When N on O's site next to Sr on Hf's site in HfZrO4 (space group Pc) (polar orthorhombic phase, Hf and Zr in alternate (001) planes, charge +2, spin 1/2, on the O site with 2 Hf and 1 Zr at a mean 2.11 Å, about C1 symmetry) is calculated with HSE06, the total hafnium spin population is 0.00 electrons, the total nitrogen spin population is 0.57 electrons, the total oxygen spin population is 0.39 electrons, the total strontium spin population is 0.00 electrons and the total zirconium spin population is 0.03 electrons.

When the band of the Si-O stretch of OH bonded to Si (mixed with the motion of the slab's own bonds; the lower in wavenumber of 2 such; one mode per cell) at the reacting site before the step O-HfCl3* + H2O → O-HfCl2(OH)* + HCl (earlier: HfCl4 binds at O-H and loses Cl as HCl) on hydroxylated α-cristobalite SiO2(101) (single silanols, 4.9 OH/nm²) (1.6 nm² cell) is calculated with PBEsol (remark: not checked against measurements; rough, from few k-points), the IR band intensity per simulation cell (sum over both field directions parallel to the surface) is 31 km/mol.

When the homogeneous gas reaction BCl3 + GeH3 → BCl2 + GeH3Cl (abstraction route) is calculated with transition-state theory with Eckart tunneling on ωB97M-V//ωB97X-D3(BJ), the log₁₀ of the second-order rate constant (cm³ molecule⁻¹ s⁻¹) in the infinite-pressure limit at 100 °C is -27.7, the log₁₀ of the second-order rate constant (cm³ molecule⁻¹ s⁻¹) in the infinite-pressure limit at 200 °C is -24.6, the log₁₀ of the second-order rate constant (cm³ molecule⁻¹ s⁻¹) in the infinite-pressure limit at 300 °C is -22.6 and the log₁₀ of the second-order rate constant (cm³ molecule⁻¹ s⁻¹) in the infinite-pressure limit at 400 °C is -21.2.

We ran r2SCAN molecular dynamics on the Ga PKA in GaN (space group P63mc) (wurtzite structure, bonded to 4 N, 192-atom cell at 0 K, kicked along [0.91 -0.22 -0.69 -1], 48° from pointing at a bonded neighbour, on a line that passes 0.9 Å from the N atom 4.5 Å ahead) and found that its maximum kinetic energy of any atom other than the PKA at a recoil energy of 11.9 eV is 1.3 eV, its maximum kinetic energy of any atom other than the PKA at a recoil energy of 14.3 eV is 1.7 eV, its maximum kinetic energy of any atom other than the PKA at a recoil energy of 17.2 eV is 1.9 eV, its maximum kinetic energy of any atom other than the PKA at a recoil energy of 20.6 eV is 2.1 eV, its maximum kinetic energy of any atom other than the PKA at a recoil energy of 24.8 eV is 2.9 eV and its maximum kinetic energy of any atom other than the PKA at a recoil energy of 27.1 eV is 3.8 eV.

We ran ωB97M-V//ωB97X-D3(BJ) on the gas-phase abstraction Co(EtCp)2 + H → Co(cyclo[C(CHCH3)CHCHCHCH])(EtCp) + H2 (remark: this method missed its lab check on activation energies) and found that its enthalpic barrier at 298 K from infinitely separated reactants along the triplet reaction path is 14.9 kJ mol⁻¹.

We ran PBEsol on the band of the rock of CH2 bonded to C and Si (mixed with the rock of CH3 bonded to C; rock of CH2 bonded to two C; the higher in wavenumber of 2 such; one mode per cell) at the reacting site after the step O-H* + Si(nPr)Cl3 → O-Si(nPr)Cl2* + HCl on hydroxylated monoclinic HfO2(-111), with 2.3 terminal OH and 2.3 bridging OH per nm² (1.3 nm² cell) (remark: such values missed their lab check in r2SCAN+rVV10; the product may have lower forms) and found that its band position (harmonic approximation) is 780 cm⁻¹.

When V_O–S complex near the a-SiO2/a-InGaZnO4 interface (6.4 Å into the amorphous InGaZnO4 from interface 1) is calculated with TASK (remark: one site in one model; a metastable level in HSE06; the glass itself may hold the carrier; includes a wider rearrangement of the stack; an unsure charge correction; the same calculation in HSE06 missed its lab check), the trap energy ET − EV for the +4/+3 transition, with respect to the a-InGaZnO4 valence band is 2.08 eV and the trap energy ET − EV for the +3/+2 transition, with respect to the a-InGaZnO4 valence band is 0.19 eV.

We ran r2SCAN+rVV10 on Pca2₁ Hf0.5Zr0.5O2 with Ge on 3.12% and Ce on 3.12% of the cation sites (stress-free, one quasi-random Hf15Zr15GeCeO64 cell) (remark: not checked against measurements) and found that its Hill bulk modulus, BH is 211 GPa and its Hill-averaged shear modulus is 107 GPa.

We ran r2SCAN with a full core hole on an O atom (neighbours Ga at 1.92 Å (which has 3 O), Zn at 1.93 Å (3 O), Zn at 1.94 Å (4 O), Zn at 2.08 Å (4 O); 2.83 Å from the defect) at an O vacancy (charge 0; the missing O was bonded to 2 Ga and 1 Zn; nearest metals Ga at 1.5 Å, Ga at 1.6 Å, Zn at 1.9 Å, Zn at 3.1 Å and Ga at 3.7 Å) in underdense amorphous InGaZnO4 of density 5.24 g/cm³ (remark: such values missed their lab check; a learned potential made the glass) and found that its oxygen K-edge absorption threshold shift ΔE relative to the same atom in the absence of the defect is -0.44 eV and its change in oxygen K-edge X-ray absorption centroid energy from that of the same atom without the defect is -0.12 eV.

We ran DD-PBE0 on HSE06 geometries on a Ni interstitial defect neighboring substitutional In in diamond cubic Si (space group Fd-3m) (charge 0, spin 1/2, about Cs symmetry, nucleus: In with 4 Si at 2.48 to 2.68 Å and 1 Ni at 2.53 Å, part of the defect, 2.53 Å from the atom with the most spin) (remark: the isotropic part lacks core polarization) and found that its ¹¹⁵In isotropic hyperfine constant is -19.7 MHz and its ¹¹⁵In dipolar hyperfine coupling T (A∥ = A_iso + 2T) is 59.3 MHz.

We ran ωB97M-V/C-PCM//B3LYP-D4 on the aqueous oxidation of the Ge-Sn bond of GeF3-SnH3 (a cluster model of GeSn) by H2O2 (3 further explicit waters, etchant at 1 mol/L, multistep oxidation) (remark: this method missed its lab check; no saddle was found, so a constrained structure stands in for it) and found that its Gibbs energy of activation Δ‡G for TS1 measured from the isolated reactants (formation of the Ge-O bond, 25 °C) is 32.7 kJ mol⁻¹.

When a free-standing α-PbO2-type (Pbcn) GeO2(110) slab with 4 cation layers (indexed on a 4.3 × 5.3 × 4.8 Å cell, with 2 HF taken up on each face per 33 Å² cell) is calculated with PBEsol on r2SCAN+rVV10 geometries (remark: not checked against measurements; sensitive to the arrangement of H), the absolute vacuum-level difference between the two surfaces is 0.00 eV.

We ran harmonic transition-state theory on RPBE//rev-vdW-DF2 on the reaction Hf(HBr)(NH)Br3* → Hf(NH)Br3* + HBr* on Hf/N-terminated HfN(100) (remark: freeing the products takes more than this barrier; only an estimate, as no saddle converged; a reactant or product has no intact minimum) and found that its log10 of the forward rate constant in s⁻¹ at 200 °C is 11.7, its log10 of the forward rate constant in s⁻¹ at 300 °C is 11.8 and its log10 of the forward rate constant in s⁻¹ at 400 °C is 11.9.

When a Ga atom (bonded to 4 O; 3.49 Å from the defect) at an O vacancy (charge +2; the missing O was bonded to 2 Ga and 1 Zn; nearest metals Zn at 2.2 Å, Ga at 2.7 Å, Ga at 3.3 Å, Ga at 3.5 Å and Zn at 3.5 Å) in amorphous GaZnO_x (Ga/Zn = 2/1) is calculated with HSE06 on r2SCAN geometries (remark: such values missed their lab check; a learned potential made the glass; the sign means little, as η is near 1), the ⁷¹Ga C_Q is 15.2 MHz.

When a Li dopant on an Al site neighboring a Ca dopant on an Al site in 2H-AlN (in its lowest form at each charge) is calculated with DD-r2SCAN (remark: its two charges lie on unlike sites or axes; not checked against measurements), the (0/2-) defect level above the top of the valence band is 2.00 eV, the pressure dependence of the (0/-2) level above EV, d(ET − EV)/dP is 5 meV/GPa and the rate of change with pressure of EC − ET for the (0/-2) level is 39 meV/GPa.

When an O atom (bonded to 4 Zn; 3.88 Å from the defect) at interstitial H (charge -1; as a hydroxyl; nearest metals Zn at 2.4 Å, Ga at 2.4 Å, Zn at 2.5 Å, Zn at 2.7 Å and Zn at 2.7 Å) in amorphous Ga-Zn oxide (Ga:Zn = 1:5) is calculated with LAK on r2SCAN geometries (remark: such values missed their lab check; a learned potential made the glass; metals trap two of the electrons, and in HSE06 such forms are almost never as stable as charge +1; includes a lasting rearrangement of the glass), the NQCC C_Q for ¹⁷O is 1.56 MHz.